Computed values

Crystal, System, Functional, Remark, Lowest H ion impact energy that can deliver the threshold recoil for any residual damage [eV], Lowest He ion impact energy that can deliver the threshold recoil for any residual damage [eV], Lowest B ion impact energy that can deliver the threshold recoil for any residual damage [eV], Lowest F ion impact energy that can deliver the threshold recoil for any residual damage [eV], Lowest Ar ion impact energy that can deliver the threshold recoil for any residual damage [eV], Lowest As ion impact energy that can deliver the threshold recoil for any residual damage [eV]
aluminium fluoride, "Al recoil, α-AlF3 structure, bonded to 6 F, 176-atom cell at 0 K, kicked about 3° off [11-20], 38° from pointing at a bonded neighbour, on a line that passes 0.2 Å from the Al atom 4.8 Å ahead", r2SCAN molecular dynamics, not checked against measurements; from the kinematics of one head-on collision with a free atom, 425, 131, 72.2, 60.8, 61.3, 75.8